DFT results

r2SCAN+rVV10 gives Ba2UCu2As4 in C2/m a plasma frequency of 1.38 eV, a rms Fermi velocity of 1.69 ×10⁵ m/s, a resistivity times mean free path of 48.7 ×10⁻¹⁶ Ω m², a lowest plasma frequency of 0.71 eV, a highest plasma frequency of 2.01 eV and a resistivity times mean free path along best axis of 26.7 ×10⁻¹⁶ Ω m².
r2SCAN+rVV10 predicts that Y2S in P4/nmm has a plasma frequency of 2.48 eV, a rms Fermi velocity of 4.29 ×10⁵ m/s, a resistivity times mean free path of 35.7 ×10⁻¹⁶ Ω m², a lowest plasma frequency of 1.07 eV, a highest plasma frequency of 2.94 eV and a resistivity times mean free path along best axis of 25.3 ×10⁻¹⁶ Ω m².
r2SCAN meta-GGA predicts that Ti2Nb4C3S3 in C2/c has a plasma frequency of 3.79 eV, a rms Fermi velocity of 4.91 ×10⁵ m/s, a resistivity times mean free path of 17.5 ×10⁻¹⁶ Ω m², a lowest plasma frequency of 2.63 eV, a highest plasma frequency of 4.34 eV and a resistivity times mean free path along best axis of 13.8 ×10⁻¹⁶ Ω m².
r2SCAN meta-GGA gives Sc6Rh7Al16 in Fm-3m a plasma frequency of 2.12 eV, a rms Fermi velocity of 2.56 ×10⁵ m/s and a resistivity times mean free path of 31.2 ×10⁻¹⁶ Ω m².
r2SCAN meta-GGA predicts that Tb2Co3Ge5 in Ibam has a plasma frequency of 2.66 eV, a rms Fermi velocity of 3.01 ×10⁵ m/s, a resistivity times mean free path of 23.0 ×10⁻¹⁶ Ω m², a lowest plasma frequency of 2.51 eV, a highest plasma frequency of 2.79 eV and a resistivity times mean free path along best axis of 22.2 ×10⁻¹⁶ Ω m².
r2SCAN meta-GGA gives Pr3Sn5 in Cmcm a plasma frequency of 2.47 eV, a rms Fermi velocity of 3.20 ×10⁵ m/s, a resistivity times mean free path of 28.3 ×10⁻¹⁶ Ω m², a lowest plasma frequency of 2.32 eV, a highest plasma frequency of 2.64 eV and a resistivity times mean free path along best axis of 24.6 ×10⁻¹⁶ Ω m².
r2SCAN meta-GGA predicts that Sr2MgAu4Ge3 in P-4m2 has a plasma frequency of 4.65 eV, a rms Fermi velocity of 6.62 ×10⁵ m/s, a resistivity times mean free path of 16.3 ×10⁻¹⁶ Ω m², a lowest plasma frequency of 4.48 eV, a highest plasma frequency of 4.73 eV and a resistivity times mean free path along best axis of 15.1 ×10⁻¹⁶ Ω m².
r2SCAN meta-GGA gives LaY3S4 in Cmmm a plasma frequency of 5.84 eV, a rms Fermi velocity of 7.66 ×10⁵ m/s, a resistivity times mean free path of 11.9 ×10⁻¹⁶ Ω m², a lowest plasma frequency of 5.76 eV, a highest plasma frequency of 5.89 eV and a resistivity times mean free path along best axis of 11.7 ×10⁻¹⁶ Ω m².
r2SCAN meta-GGA gives ScZrZn4 in Immm a plasma frequency of 4.32 eV, a rms Fermi velocity of 4.35 ×10⁵ m/s, a resistivity times mean free path of 11.9 ×10⁻¹⁶ Ω m², a lowest plasma frequency of 3.94 eV, a highest plasma frequency of 4.91 eV and a resistivity times mean free path along best axis of 8.61 ×10⁻¹⁶ Ω m².
r2SCAN meta-GGA gives Ba2Ga3Al4Sn in P-4m2 a plasma frequency of 4.30 eV, a rms Fermi velocity of 8.70 ×10⁵ m/s, a resistivity times mean free path of 25.9 ×10⁻¹⁶ Ω m², a lowest plasma frequency of 1.72 eV, a highest plasma frequency of 5.13 eV and a resistivity times mean free path along best axis of 18.8 ×10⁻¹⁶ Ω m².
r2SCAN meta-GGA predicts that TiVN2 in P4/mmm has a plasma frequency of 3.05 eV, a rms Fermi velocity of 3.16 ×10⁵ m/s, a resistivity times mean free path of 18.5 ×10⁻¹⁶ Ω m², a lowest plasma frequency of 1.41 eV, a highest plasma frequency of 3.60 eV and a resistivity times mean free path along best axis of 13.6 ×10⁻¹⁶ Ω m².
r2SCAN meta-GGA predicts that Ti3Rh4Cu in P4/mmm has a plasma frequency of 3.52 eV, a rms Fermi velocity of 3.20 ×10⁵ m/s, a resistivity times mean free path of 13.9 ×10⁻¹⁶ Ω m², a lowest plasma frequency of 3.12 eV, a highest plasma frequency of 3.71 eV and a resistivity times mean free path along best axis of 12.4 ×10⁻¹⁶ Ω m².
r2SCAN meta-GGA predicts that CaIr4P3 in P4/mmm has a plasma frequency of 3.81 eV, a rms Fermi velocity of 6.39 ×10⁵ m/s, a resistivity times mean free path of 22.7 ×10⁻¹⁶ Ω m², a lowest plasma frequency of 3.35 eV, a highest plasma frequency of 4.02 eV and a resistivity times mean free path along best axis of 20.2 ×10⁻¹⁶ Ω m².
r2SCAN meta-GGA gives Ni3Zn22 in C2/m a plasma frequency of 5.84 eV, a rms Fermi velocity of 10.5 ×10⁵ m/s, a resistivity times mean free path of 15.8 ×10⁻¹⁶ Ω m², a lowest plasma frequency of 5.51 eV, a highest plasma frequency of 6.15 eV and a resistivity times mean free path along best axis of 14.5 ×10⁻¹⁶ Ω m².
r2SCAN meta-GGA predicts that YZr3Zn4 in R-3m has a plasma frequency of 2.72 eV, a rms Fermi velocity of 2.96 ×10⁵ m/s, a resistivity times mean free path of 20.8 ×10⁻¹⁶ Ω m², a lowest plasma frequency of 2.55 eV, a highest plasma frequency of 3.04 eV and a resistivity times mean free path along best axis of 17.7 ×10⁻¹⁶ Ω m².
r2SCAN meta-GGA predicts that Sr2Rh12P7 in P-3 has a plasma frequency of 2.11 eV, a rms Fermi velocity of 1.99 ×10⁵ m/s, a resistivity times mean free path of 25.0 ×10⁻¹⁶ Ω m², a lowest plasma frequency of 1.93 eV, a highest plasma frequency of 2.41 eV and a resistivity times mean free path along best axis of 20.4 ×10⁻¹⁶ Ω m².
r2SCAN meta-GGA predicts that NaSrB12 in Fm-3m has a plasma frequency of 3.89 eV, a rms Fermi velocity of 7.43 ×10⁵ m/s and a resistivity times mean free path of 24.3 ×10⁻¹⁶ Ω m².
r2SCAN meta-GGA predicts that TbFe2Ge2 in I4/mmm has a plasma frequency of 3.89 eV, a rms Fermi velocity of 5.61 ×10⁵ m/s, a resistivity times mean free path of 20.1 ×10⁻¹⁶ Ω m², a lowest plasma frequency of 3.70 eV, a highest plasma frequency of 4.25 eV and a resistivity times mean free path along best axis of 19.4 ×10⁻¹⁶ Ω m².
r2SCAN meta-GGA gives Sr2CaLaPt in P4/mmm a plasma frequency of 2.56 eV, a rms Fermi velocity of 3.98 ×10⁵ m/s, a resistivity times mean free path of 32.0 ×10⁻¹⁶ Ω m², a lowest plasma frequency of 2.32 eV, a highest plasma frequency of 2.99 eV and a resistivity times mean free path along best axis of 23.1 ×10⁻¹⁶ Ω m².
r2SCAN meta-GGA predicts that La2MgSn9 in P4/mmm has a plasma frequency of 5.46 eV, a rms Fermi velocity of 7.81 ×10⁵ m/s, a resistivity times mean free path of 13.9 ×10⁻¹⁶ Ω m², a lowest plasma frequency of 5.41 eV, a highest plasma frequency of 5.56 eV and a resistivity times mean free path along best axis of 13.5 ×10⁻¹⁶ Ω m².
r2SCAN meta-GGA predicts that FeSn2 in Fm-3m has a plasma frequency of 3.36 eV, a rms Fermi velocity of 4.50 ×10⁵ m/s and a resistivity times mean free path of 21.2 ×10⁻¹⁶ Ω m².
r2SCAN meta-GGA gives SrPd4Au2 in I4/mmm a plasma frequency of 3.70 eV, a rms Fermi velocity of 5.50 ×10⁵ m/s, a resistivity times mean free path of 20.7 ×10⁻¹⁶ Ω m², a lowest plasma frequency of 3.29 eV, a highest plasma frequency of 4.41 eV and a resistivity times mean free path along best axis of 14.7 ×10⁻¹⁶ Ω m².
r2SCAN meta-GGA predicts that NiPd3Cu2 in Cmmm has a plasma frequency of 4.96 eV, a rms Fermi velocity of 5.29 ×10⁵ m/s, a resistivity times mean free path of 14.5 ×10⁻¹⁶ Ω m², a lowest plasma frequency of 4.79 eV, a highest plasma frequency of 5.16 eV and a resistivity times mean free path along best axis of 11.9 ×10⁻¹⁶ Ω m².
r2SCAN meta-GGA predicts that ScFe8Al3 in P3m1 has a plasma frequency of 1.76 eV, a rms Fermi velocity of 1.41 ×10⁵ m/s, a resistivity times mean free path of 26.1 ×10⁻¹⁶ Ω m², a lowest plasma frequency of 1.44 eV, a highest plasma frequency of 1.90 eV and a resistivity times mean free path along best axis of 22.8 ×10⁻¹⁶ Ω m².
r2SCAN meta-GGA gives AuCu3-type UGe3 in Pm-3m a plasma frequency of 5.11 eV, a rms Fermi velocity of 4.95 ×10⁵ m/s and a resistivity times mean free path of 11.5 ×10⁻¹⁶ Ω m².
r2SCAN meta-GGA gives BaCa2Pd in Cmcm a plasma frequency of 2.21 eV, a rms Fermi velocity of 3.81 ×10⁵ m/s, a resistivity times mean free path of 40.6 ×10⁻¹⁶ Ω m², a lowest plasma frequency of 2.11 eV, a highest plasma frequency of 2.31 eV and a resistivity times mean free path along best axis of 35.4 ×10⁻¹⁶ Ω m².
r2SCAN meta-GGA gives Ba2Mg6PdGa in R-3m a plasma frequency of 2.57 eV, a rms Fermi velocity of 4.07 ×10⁵ m/s, a resistivity times mean free path of 31.0 ×10⁻¹⁶ Ω m², a lowest plasma frequency of 2.30 eV, a highest plasma frequency of 2.70 eV and a resistivity times mean free path along best axis of 28.3 ×10⁻¹⁶ Ω m².
r2SCAN meta-GGA gives ScTi5Ga3 in P6_3/mcm a plasma frequency of 2.17 eV, a rms Fermi velocity of 2.03 ×10⁵ m/s, a resistivity times mean free path of 23.0 ×10⁻¹⁶ Ω m², a lowest plasma frequency of 1.43 eV, a highest plasma frequency of 3.16 eV and a resistivity times mean free path along best axis of 11.7 ×10⁻¹⁶ Ω m².
r2SCAN+rVV10 predicts that Ca2ZnSb2 in Ibam has a plasma frequency of 0.57 eV, a rms Fermi velocity of 2.85 ×10⁵ m/s, a resistivity times mean free path of 436 ×10⁻¹⁶ Ω m², a lowest plasma frequency of 0.54 eV, a highest plasma frequency of 0.64 eV and a resistivity times mean free path along best axis of 368 ×10⁻¹⁶ Ω m².
r2SCAN meta-GGA predicts that CaZn4Al2 in I4/mmm has a plasma frequency of 6.57 eV, a rms Fermi velocity of 8.44 ×10⁵ m/s, a resistivity times mean free path of 10.4 ×10⁻¹⁶ Ω m², a lowest plasma frequency of 6.40 eV, a highest plasma frequency of 6.88 eV and a resistivity times mean free path along best axis of 9.56 ×10⁻¹⁶ Ω m².
r2SCAN meta-GGA gives ScTi3Cu2 in P4mm a plasma frequency of 3.20 eV, a rms Fermi velocity of 2.98 ×10⁵ m/s, a resistivity times mean free path of 15.5 ×10⁻¹⁶ Ω m², a lowest plasma frequency of 1.57 eV, a highest plasma frequency of 3.76 eV and a resistivity times mean free path along best axis of 11.1 ×10⁻¹⁶ Ω m².
r2SCAN meta-GGA gives Mo2Ni3Ir4 in C2/m a plasma frequency of 3.82 eV, a rms Fermi velocity of 2.75 ×10⁵ m/s, a resistivity times mean free path of 10.3 ×10⁻¹⁶ Ω m², a lowest plasma frequency of 3.67 eV, a highest plasma frequency of 4.06 eV and a resistivity times mean free path along best axis of 9.31 ×10⁻¹⁶ Ω m².